Calculated properties

Within MGGAC, Sc2Pd3Au4 (C2/m) is found to have an electronic DOS in a window of about ±0.2 eV centered on the Fermi energy of 0.485 states/eV per atom.

The (101) surface of bct Sn (I4/mmm) (12.8 Å film) was studied in WC, where its electronic DOS in a window of about ±0.2 eV centered on the Fermi energy equals 0.616 states/eV per atom.

Within TM, the (10-10) surface of CrFe3Sb4 (P-3m1) (6.8 Å film) is found to have an electronic DOS in a window of about ±0.2 eV centered on the Fermi energy of 0.961 states/eV per atom, a spin polarisation in the vicinity of the Fermi level of -25.66 % and a largest single-site spin moment (m_max) of 3.059 μ_B.

Within DFT (PBEsol), the Zr3HfCN3 (110) surface (P4mm) (6.9 Å slab) is found to have an electronic DOS in a window of about ±0.2 eV centered on the Fermi energy of 0.221 states/eV per atom.